Computed values

Q: What does scalar-relativistic r2SCAN give for the isolated neutral B–P diatomic system (lowest state found, E(AB) − E(A) − E(B)) (remark: not checked against measurements)?
A: The potential energy of interaction with the atoms 0.3 Å apart is 836.7 eV, the potential energy of interaction with the atoms 0.35 Å apart is 586.6 eV, the potential energy of interaction with the atoms 0.4 Å apart is 418.6 eV, the potential energy of interaction with the atoms 0.45 Å apart is 304.3 eV, the potential energy of interaction with the atoms 0.5 Å apart is 225.6 eV and the potential energy of interaction with the atoms 0.6 Å apart is 131.4 eV.

Task: estimate the LAK on r2SCAN geometries result for an O atom (bonded to 2 In and 2 Ga; 2.41 Å from the defect) at interstitial H (charge -1; as a hydroxyl; nearest metals Zn at 2.3 Å, Ga at 2.3 Å, In at 2.6 Å, Ga at 2.7 Å and Ga at 3.2 Å) in amorphous InGaZnO4 (remark: such values missed their lab check; a learned potential made the glass; it may ionize in a larger cell; metals trap two of the electrons, and in HSE06 such forms are almost never as stable as charge +1; includes a lasting rearrangement of the glass).
Answer: oxygen-17 quadrupolar coupling C_Q -2.44 MHz

Q: What does r2SCAN ΔSCF on r2SCAN+rVV10 geometries give for a C atom (bonded to 3 H and Al; one of 2 alike) of intact adsorbed AlMe3 on dehydrated amorphous SiO2 surface exposing strained silicon atoms and bearing 1.4 free OH groups per square nanometer (adsorbed at a surface density of 0.69 × 10¹⁴ per cm²) (remark: its lab check passed, but had no case like this; one small patch, and a learned potential made the glass; the surface is metastable, as it has a lower form; partly dissociated, with a bond stretched by over 18%; at best metastable, as a reacted form is lower)?
A: The C 1s BE (vs. E_vac of the adsorbate-free surface, one-point calibration to experiment) is 289.67 eV.

Task: estimate the r2SCAN ΔSCF on r2SCAN+rVV10 geometries result for a surface Si atom (bonded to H and 2 Si, and to Sn of the adsorbate; 0.1 Å above the adsorbate-free surface's top heavy atom) beside reacted Sn(NMe2)4 (split into C6H18N3Sn (on Si) and C2H6N (on Si)) on H-terminated Si(100)-(2×1) (one H per dimer atom) (adsorbed at a surface density of 0.85 × 10¹⁴ per cm²) (remark: its lab check passed, but had no case like this; other products may be lower).
Answer: Si 2p3/2 BE (vs. E_vac of the adsorbate-free surface, one-point calibration to experiment) 104.15 eV, binding energy offset of the silicon 2p3/2 photoemission peak from the substrate's own peak 0.30 eV, initial-state component of the Si 2p3/2 binding energy shift with respect to the substrate line 0.17 eV and Si 2p3/2 XPS shift due to final-state effects, measured from the substrate's own peak 0.13 eV

Task: estimate the rev-vdW-DF2 result for the reaction SiClI3* → SiClI2* + I* on Si-terminated NbSi2(10-12) (remark: this method missed its lab check; the surface itself rearranges).
Answer: activation energy from the adsorbed reactant 0.08 eV and ETS − E(gas-phase reactant) -0.76 eV

Q: What does r2SCAN+rVV10 give for the reaction O-Hf(C5H5)(NMe2)2* + O3 → O-Hf(C5H5)(NMe2)(NMeCH2-OOOH)* (oxidant's insertion; following O-H* + HfCp(NMe2)3 → O-Hf(C5H5)(NMe2)2* + HNMe2; the grafted Hf is bonded to two O of the surface) on hydroxylated monoclinic HfO2(-111), with 2.3 terminal OH and 2.3 bridging OH per nm² (1.31 nm² cell) (remark: not checked against measurements; a barrierless path may exist; a higher saddle may lie on the way; an electron probably moves on adsorption; one determinant describes ozone poorly; the surface has already gained unpaired spins)?
A: The activation barrier relative to the adsorbed state is 1.30 eV.

Q: What does transition-state theory on optB88-vdW//r2SCAN+rVV10 give for the reaction Hf(MeCp)2Me(OMe) → Hf(MeCp)2(OMe)* + Me* (Hf(MeCp)2Me(OMe) = methoxo(methyl)bis(methylcyclopentadienyl)hafnium) at a full inhibitor layer of butylphosphonic acid (bound by BuPO3H2 → PC4H10O3* + ½ H2; 5.7 per nm²) on Ru (0001), bare (1.57 nm² periodic slab, gas held at 10 Pa) (remark: not checked against measurements; a surface atom is drawn up, over an unknown barrier; from a constrained structure, not a true saddle; the reference layer relaxed to a lower form; the top may be a constrained point on the way into the layer; with estimated vibrations)?
A: The lg(k/s⁻¹) for the reaction starting from the adsorbed state, 250 °C is -55.7.

Q: What does PBE0-D3(BJ)/SMD//B3LYP-D4 with no outer waters give for the aqueous equilibrium [Pb(H2O)6]²⁺ + NH3 ⇌ [Pb(NH3)(H2O)5]²⁺ + H2O (remark: the same calculation in ωB97M-V/SMD missed its lab check; the method's mean absolute error on like measurements is 8.8 log units)?
A: The log10 of the complex formation constant at 25 °C is 4.4.

Q: What does HSE06 (partly with r2SCAN force constants) + T-matrix and Boltzmann transport give for a vanadium-for-Al substitution in wurtzite aluminium nitride in P63mc, hexagonal (+2 charge state, 1 × 10²⁰ defects per cm³, excluding scattering by free carriers, isotropic average) (remark: the same calculation in r2SCAN missed its lab check on dopants that give free carriers)?
A: The LTC at 300 K with the defect modelled solely by its mass difference ΔM is 244 W m-1 K-1.

Q: What does HSE06 give for a Ru interstitial in rhombohedral yttrium oxide fluoride in R-3m, rhombohedral (chemical potentials referenced to the elemental phases) (remark: a lower state may be missing; a hybrid suits this metal reservoir poorly; not checked against measurements)?
A: The formation energy with the Fermi level at midgap is 4.31 eV, the stable charge state q at midgap EF is 2 e, the energy of formation for net charge +4 with the electron chemical potential at the VBM is -4.89 eV, the energy of formation for net charge +3 with the electron chemical potential at the VBM is -4.29 eV, the energy of formation for net charge +2 with the electron chemical potential at the VBM is -2.32 eV and the energy of formation for net charge +1 with the electron chemical potential at the VBM is 1.69 eV.

Q: What does r2SCAN+rVV10 give for the reaction MoO2Cl2 → MoO2Cl* + Cl* at a full inhibitor layer of hexamethyldisilazane (bound by SiMe3(NHSiMe3) → SiC3H10N* + SiC3H9*; 1.3 per nm²) on Mo (110), bare (1.54 nm² supercell) (remark: not checked against measurements; an unconfirmed saddle; the inhibitors move aside, over an unknown barrier)?
A: The transition-state energy referenced to the reactants at infinite separation is -4.04 eV.

Task: estimate the RPBE//r2SCAN+rVV10 result for the reaction C (adatom) + Si (top layer) → C (top layer) + Si (adatom) (an adatom's exchange into the top layer) on clean Si(001)-2×1, strained by +3.0% in its plane (2.51 nm² cell) (remark: not checked against measurements; a bare dimer is flat rather than buckled in some state; on this stretched face a flat dimer may be lower).
Answer: energy of reaction -0.19 eV and reaction energy to the product, at the best site found -0.19 eV

Task: estimate the rev-vdW-DF2 result for 2L WS2 (parallel, AbA/AbA) (ε_biaxial = +1%, registry given bottom first, anions in caps) (remark: not checked against measurements; sensitive to the choice of valence shells).
Answer: total energy minus that of the AbA BcB stacking sequence 70.81 meV per unit cell and interlayer spacing d (between the facing atomic planes) 3.646 Å

Task: estimate the HSE06 on r2SCAN geometries result for an O atom (neighbours Ga at 1.87 Å (which has 4 O), Zn at 2.12 Å (4 O), Zn at 2.12 Å (4 O), In at 2.39 Å (6 O); 3.96 Å from the defect) at an O vacancy holding one H (charge +1; as H on metal; the missing O was bonded to 2 In and 2 Zn; nearest metals In at 1.9 Å, Zn at 2.5 Å, In at 2.6 Å, Zn at 3.0 Å and Zn at 3.4 Å) in amorphous In-Ga-Zn oxide (In:Ga:Zn = 1:1:2) (remark: such values missed their lab check; a learned potential made the glass).
Answer: oxygen-17 quadrupolar coupling C_Q 3.44 MHz and asymmetry ηQ of the quadrupole coupling tensor 0.26

Task: estimate the r2SCAN result for an O atom (bonded to 3 In and 1 Zn; 3.42 Å from the defect) at an O vacancy (charge 0; the missing O was bonded to 3 In; nearest metals In at 1.5 Å, In at 1.9 Å, In at 2.6 Å, In at 3.0 Å and In at 3.5 Å) in non-crystalline In–Ga–Zn oxide with [In]:[Ga]:[Zn] = 10:1:1 (remark: such values missed their lab check; a learned potential made the glass).
Answer: oxygen-17 quadrupolar coupling C_Q 2.28 MHz and asymmetry ηQ of the quadrupole coupling tensor 0.55

Task: estimate the r2SCAN+rVV10 result for a Si atom (in ClH2Si; bonded to 2 H and Cl, and to 3 Cu of the surface) of the adsorbed product of the step SiH2Cl2 → SiH2Cl* + Cl* on bare Cu(111) (coverage 1.14 per nm²) (remark: the product may have lower forms).
Answer: distance from Si to its nearest bonded H neighbour 1.48 Å, d_max(Si–H) 1.59 Å, length of the Si–Cl bond 2.12 Å, d_min(Si_ads–Cu_surf) 2.28 Å, longest Si–Cu(surf) bond length 2.73 Å and height h above the top non-H atom of the adsorbate-free slab 2.0 Å

Task: estimate the rev-vdW-DF2//r2SCAN+rVV10 result for the reaction O-Hf(C5H5)(NMe2)2* + H2O → O-Hf(C5H5)(NMe2)(OH)* + HNMe2 (co-reactant's ligand exchange; following O-H* + HfCp(NMe2)3 → O-Hf(C5H5)(NMe2)2* + HNMe2; the grafted Hf is bonded to two O of the surface) on monoclinic ZrO2(-111) with a bridging hydroxyl coverage of 4.5 OH/nm² (1.33 nm² surface cell) (remark: r2SCAN+rVV10 missed its lab check on barriers; a higher saddle may lie on the way; the barrier may be largely the molecule's release from another site).
Answer: activation barrier relative to the adsorbed state 0.80 eV, apparent barrier referenced to separated reactants -0.30 eV, ΔE‡_rev (adsorbed products) 1.03 eV and Ea,overall incl. desorption (largest energy increase from any state to a later one) 0.86 eV

Q: What does harmonic transition-state theory on r2SCAN+rVV10//rev-vdW-DF2 give for CH2NH2* dissociation to CH2* and NH2* on the silicon-terminated hexagonal MoSi2(10-11) surface (remark: the same calculation in rev-vdW-DF2 missed its lab check on barriers)?
A: The log10 kb (s⁻¹ per site, unit coverages) at 300 °C is -8.4.

Q: What does HSE06 on r2SCAN+rVV10 geometries give for a 180° ferroelectric domain wall lying in the (31-40) plane of wurtzite GaN (array of kinks spaced 3.5 cells apart on an IDB*, wall moves as the kinks move, -4% equibiaxial strain in the (0001) plane) (remark: not checked against measurements; small changes of the gap are unreliable)?
A: The calculated band gap (of a single domain, on the supercell's k-mesh) is 3.3 eV, the calculated band gap (with the walls, on the supercell's k-mesh) is 3.4 eV, the valence-band offset relative to a single domain is -0.03 eV and the conduction band minimum relative to that of a single domain is 0.08 eV.

Q: What does PBE0-D3(BJ) give for the gas-phase reaction Ge(dmamp)2 + H2O → Ge(OH)(dmamp) + Hdmamp (dmamp: 1-dimethylamino-2-methyl-2-propoxo)?
A: The modulus of the imaginary harmonic frequency of the transition structure is 774 cm^-1, the length of the O-H bond being cleaved at the first-order saddle point is 1.253 Å, the length of the Ge-O bond being cleaved at the first-order saddle point is 2.119 Å, the forming O-H bond length in the transition state is 1.165 Å and the forming Ge-O bond length in the transition state is 2.089 Å.

Q: What does LAK on r2SCAN geometries give for an In atom (bonded to 5 O; 2.59 Å from the defect) at interstitial H (charge +1; as a hydroxyl; nearest metals Zn at 2.1 Å, Zn at 2.4 Å, In at 2.6 Å, In at 2.7 Å and Zn at 2.7 Å) in amorphous ternary oxide containing indium and zinc in a mole ratio of 1 to 3 (remark: such values missed their lab check, which had only other elements; a learned potential made the glass; includes a lasting rearrangement of the glass)?
A: The quadrupole coupling constant C_Q of ¹¹⁵In is -179 MHz.

Q: What does r2SCAN give for the O-decorated interface (15.5 O/nm²) between two (110)-oriented C11b WSi2 crystals (bottom layer named first, in-plane close-packed directions parallel) (remark: an idealized interface; a lower structure may exist)?
A: The net Bader charge of the O normalized to interface area is -25.6 e/nm².

Task: estimate the RPBE//rev-vdW-DF2 result for NO(ads) on Pt(111) (surface cell area 1.29 nm²) (remark: a forced packing, past saturation).
Answer: coverage-averaged adsorption energy at 13.2/nm², per adsorbate, negative when stable -0.48 eV and coverage-averaged adsorption energy at 14.8/nm², per adsorbate, negative when stable -0.09 eV

Task: estimate the PBEsol ΔSCF on r2SCAN+rVV10 geometries result for a C atom (in C2H5; bonded to 3 H and C) of reacted ZnEt2 (split into C2H5Zn (on O) and C2H5 (on Al)) on bare α-Al2O3(0001) (coverage 0.73 per nm²) (remark: not checked against measurements; other products may be lower).
Answer: core-level C 1s binding-energy shift (relative to C bonded to 3 H and C in gaseous ZnEt2) -1.42 eV